{"formula": "amorphous InGaZnO4 with 6.9 OH per nm²", "case": "I atom (bonded to Si; accepting an H bond from O) of intact adsorbed SiH2I2, coverage 0.86 per nm²", "xc": "PBEsol ΔSCF on r2SCAN+rVV10 geometries", "remark": "its lab check passed, but had no case like this; one small patch, and a learned potential made the glass; the surface is metastable, as it has a lower form; at best metastable, as a reacted form is lower", "core-level I 3d5/2 binding energy (from the vacuum level of the adsorbate-free surface, calibrated to one measured line) [eV]": 625.35}
{"formula": "bare Ru(0001) slab", "case": "I atom (bonded to 3 Ru of the surface) of reacted EtI (split into C2H5 (on Ru) and I (on Ru)), adsorbate coverage of 0.99 per nm²", "xc": "r2SCAN ΔSCF on r2SCAN+rVV10 geometries", "remark": "its lab check passed, but had no case like this; other products may be lower", "core-level I 3d5/2 binding energy (from the Fermi level, calibrated to one measured line) [eV]": 619.97}
{"formula": "clean NiAl(110) surface", "case": "I atom (in I3Ti; bonded to Ti, and to Ni of the surface) of reacted TiI4 (split into I3Ti (on Ni) and I (on Al and Ni)), adsorbate coverage of 1.08 per nm²", "xc": "PBEsol ΔSCF on r2SCAN+rVV10 geometries", "remark": "its lab check passed, but had no case like this; other products may be lower", "core-level I 3d5/2 binding energy (from the Fermi level, calibrated to one measured line) [eV]": 619.82}
{"formula": "(111)-oriented CoSi2 with a bare surface ending in the atomic planes Si, Co, Si", "case": "I atom (bonded to Si) of intact adsorbed SiH2I2, adsorbate coverage of 0.91 per nm²", "xc": "r2SCAN ΔSCF on r2SCAN+rVV10 geometries", "remark": "its lab check passed, but had no case like this; at best metastable, as a reacted form is lower", "core-level I 3d5/2 binding energy (from the Fermi level, calibrated to one measured line) [eV]": 620.37}
{"formula": "bare Si(100), with buckled dimers (p(2×2))", "case": "I atom (bonded to Hf; one of 2 alike) of intact adsorbed HfI4, coverage 0.85 per nm²", "xc": "PBEsol ΔSCF on r2SCAN+rVV10 geometries", "remark": "its lab check passed, but had no case like this", "core-level I 3d5/2 binding energy (from the vacuum level of the adsorbate-free surface, calibrated to one measured line) [eV]": 624.07}
{"formula": "Ir(111) slab with a p(2×2) array of O adatoms in threefold fcc positions (¼ monolayer)", "case": "I atom (bonded to Hf) of intact adsorbed HfI4, adsorbate coverage of 0.98 per nm²", "xc": "r2SCAN ΔSCF on r2SCAN+rVV10 geometries", "remark": "its lab check passed, but had no case like this; partly dissociated, with a bond stretched by over 18%; at best metastable, as a reacted form is lower; a bond of the surface opens", "core-level I 3d5/2 binding energy (from the Fermi level, calibrated to one measured line) [eV]": 618.65}
{"formula": "clean α-Al2O3(0001) slab", "case": "I atom (bonded to Si) of intact adsorbed SiH2I2, adsorbate coverage of 0.73 per nm²", "xc": "HSE06 ΔSCF on r2SCAN+rVV10 geometries", "remark": "its lab check passed, but had no case like this; at best metastable, as a reacted form is lower", "core-level I 3d5/2 binding energy (from the vacuum level of the adsorbate-free surface, calibrated to one measured line) [eV]": 625.29}
{"formula": "clean NiSi(010) (Pnma setting, b the shortest axis)", "case": "I atom (bonded to Si, and to Si of the surface) of intact adsorbed SiH2I2, adsorbate coverage of 0.89 per nm²", "xc": "PBEsol ΔSCF on r2SCAN+rVV10 geometries", "remark": "its lab check passed, but had no case like this; the thin slab distorts; the surface is metastable, as it has a lower form; partly dissociated, with a bond stretched by over 18%; at best metastable, as a reacted form is lower", "core-level I 3d5/2 binding energy (from the Fermi level, calibrated to one measured line) [eV]": 619.88}
{"formula": "clean RuAl(110) surface", "case": "I atom (bonded to Ti, and to 2 Ru of the surface; one of 3 alike) of intact adsorbed TiI4, adsorbate coverage of 1.00 per nm²", "xc": "r2SCAN ΔSCF on r2SCAN+rVV10 geometries", "remark": "its lab check passed, but had no case like this; partly dissociated, with a bond stretched by over 18%; at best metastable, as a reacted form is lower", "core-level I 3d5/2 binding energy (from the Fermi level, calibrated to one measured line) [eV]": 619.94}
{"formula": "p(2×1)-O/Mo(110) (0.5 ML, threefold hollow)", "case": "I atom (bonded to Si, and to Mo of the surface) of intact adsorbed SiH2I2, adsorbate coverage of 0.89 per nm²", "xc": "RPBE ΔSCF on r2SCAN+rVV10 geometries", "remark": "its lab check passed, but had no case like this; at best metastable, as a reacted form is lower", "core-level I 3d5/2 binding energy (from the Fermi level, calibrated to one measured line) [eV]": 620.54}
{"formula": "bare Cu(111) slab", "case": "I atom (bonded to 3 Cu of the surface) of adsorbed atomic I, adsorbate coverage of 1.14 per nm²", "xc": "r2SCAN ΔSCF on r2SCAN+rVV10 geometries", "remark": "its lab check passed, but had no case like this", "core-level I 3d5/2 binding energy (from the Fermi level, calibrated to one measured line) [eV]": 619.40}
{"formula": "gaseous diiodosilane (SiH2I2)", "case": "I atom (bonded to Si; one of 2 alike), isolated molecule", "xc": "HSE06 ΔSCF on r2SCAN+rVV10 geometries", "core-level I 3d5/2 binding energy (from the vacuum level, calibrated to one measured line) [eV]": 626.64, "core-level I 3d5/2 binding-energy shift (relative to I bonded to H in gaseous HI) [eV]": -0.92}